Computed values

Calculations on Si on O's site in cubic Sc2O3 (Ia-3) with r2SCAN yield a closest silicon–oxygen distance, charge state +6 of 1.61 Å, a magnitude of the Si displacement from its lattice site for defect charge +6 of 2.68 Å, a closest silicon–oxygen distance, charge state +4 of 1.66 Å, a magnitude of the Si displacement from its lattice site for defect charge +4 of 2.14 Å, a closest silicon–oxygen distance, charge state +3 of 1.66 Å and a magnitude of the Si displacement from its lattice site for defect charge +3 of 2.22 Å.